SbAsSSeI2 (P21) (2 + 2 superlattice) was studied in PBE+D3(BJ) (remark: doubtful), where its m_h* (harmonic average over directions) equals 0.544 mₑ.
GeO8SiZr2 (Pm) was studied in GGA-PBEsol, where its m_h* (harmonic average over directions) equals 1.830 mₑ.
Cs2AgAuO2 (Amm2) (2 + 2 superlattice) was studied in r²SCAN, where its m_h* (harmonic average over directions) equals 0.640 mₑ.
AsGaInP (Pmm2) was studied in GGA-PBEsol (remark: doubtful: the gap is so narrow that the bands may be inverted), where its m_h* (harmonic average over directions) equals 0.062 mₑ.